Simulation summary

crystal; system; theory; remark; reaction energy per added molecule (on going from 2.25 to 4.51 per nm², negative if favourable) [eV]
unmodified ZrO2(-111) in the monoclinic phase; ordered monolayer of the phosphonic acid C11H26NO3P (R-PO(OH)2 → RPO3H* + H*, R = 11-aminoundecyl, H* on a surface anion); BEEF-vdW on rev-vdW-DF2 geometries; "not checked against measurements; a small difference, which magnifies errors; at one density or more, a proton has passed between the heads, so the equation gives their average form; at one density or more, protons moved, so the layer isn't quite the equation's product"; -1.6